Computed values

(001) BiPbNi2Sc2 surface [P-4m2, No. 115]
functional: r2SCAN meta-GGA
r2SCAN molecular adsorption energy of CH4: -0.20 eV

(112) Ni2NdSb2 surface [P4/nmm, No. 129]
functional: r2SCAN meta-GGA
r2SCAN molecular adsorption energy of CH4: -0.29 eV